Calculated properties

Formula, Symmetry, System, Method, Remark, Result
SnTiO3, P2_1/m, "titanium-on-tin antisite defect (Ti(Sn)), in the growth environment that most promotes this defect", r2SCAN+rVV10 with HSE06 band edges, -, formation energy E_f of the defect with charge 0 for a Fermi level at the top of the valence band 3.02 eV; formation energy E_f of the defect with charge -1 for a Fermi level at the top of the valence band 5.79 eV; formation energy E_f of the defect with charge -2 for a Fermi level at the top of the valence band 8.03 eV; formation energy E_f of the defect with charge -3 for a Fermi level at the top of the valence band 10.61 eV
barium tetragermanate-type BaSi4O9, P321, "aluminum at the silicon position (Al(Si)), 1a site at (0, 0, 0)", r2SCAN with HSE06 band edges, -, "E_ZPL (electron capture, initial charge 0) 4.85 eV; relaxation energy E_rel (electron capture, initial charge 0) 1.54 eV; average phonon energy for electron capture in charge state 0 76 meV; S (Huang–Rhys, lower bound) for e⁻ capture at q = 0 20.4; classical CC-diagram barrier to nonradiative electron trapping by a defect of charge 0 1.77 eV; peak photon energy emitted if electron capture by the 0 charge state is radiative 3.31 eV"
GaIn3P4, P-43m, "indium-on-gallium antisite defect (In(Ga)), in the growth environment that most promotes this defect", r2SCAN with HSE06 band edges, "Its formation energy is below zero at every Fermi level, so either the crystal takes up this defect in bulk, or a competing phase that would limit it isn't listed", formation energy with the Fermi level at midgap -0.14 eV
Sr3Ta2O8, C2/c, "(001) surface, ending in half a plane of Sr over O, O, Ta, O, O, Sr, O, O, Ta, O, O, 2 Sr and O, from the bulk band edges", HSE06, -, CBM depth below vacuum 1.4 eV
GaIn3N4, Cm, "neutral gallium vacancy (V(Ga)), Ga-rich", r2SCAN, -, E_f (unrelaxed) 9.12 eV
Fe5Si2B, I4/mcm, "neutral boron vacancy (V(B)), B-rich", r2SCAN, -, E_f (unrelaxed) 1.53 eV; ΔM_tot 0.0 μ_B
NiAs-type scandium monotelluride, -, dilute Al impurity, r2SCAN+rVV10, it replaces Te; with a chemical potential of -2.6 eV for the replaced atom, ΔH_sol (elemental solute reference) -0.24 eV
SnMg3, P6_3/mmc, "(0001) face, top layer SnMg3, then SnMg3", r2SCAN, -, surface energy 0.6 J m-2
Ga0.5Sc0.5TaO4, P2/c, randomly mixed alloy, HSE06, -, bandgap calculated with spin–orbit coupling (SOC) 5.29 eV; computed direct gap Eg^dir 5.55 eV; computed band gap bowing parameter 1.08 eV
rubidium lanthanum tungstate (RbLaW2O8), C2/m, "lanthanum-on-rubidium antisite defect (La(Rb)), in the growth environment that most promotes this defect", r2SCAN with HSE06 band edges, further charges may be stable, formation energy E_f of the defect with charge +2 for a Fermi level at the top of the valence band -6.33 eV; formation energy E_f of the defect with charge 0 for a Fermi level at the top of the valence band 1.97 eV
CdMg3Se4, P-43m, "(210) face, top layer half a layer of Mg, then 2 Se, from the bulk band edges", HSE06, -, ionization energy 6.8 eV
Rh3Sc, Pm-3m, "(111) face, top layer Rh3Sc, then Rh3Sc", r2SCAN, -, mean of the two principal surface stresses (tension positive) 1.9 N/m
MgTi0.125Ge0.875O3, R-3, random alloy, HSE06, -, computed band-gap energy 5.5 eV
cadmium oxide (CdO), F-43m, "(100) face, top layer half a layer of Cd, then O", r2SCAN, -, mean of the two principal surface stresses (tension positive) -0.6 N/m
Zr3In, Pm-3m, "(110) surface, ending in half a plane of ZrIn over 2 Zr", r2SCAN, -, surface energy 1.9 J m-2
TiBa2OF6, Cc, "(010) face, top layer F, then BaF, from the bulk band edges", r2SCAN, -, ionization energy 7.7 eV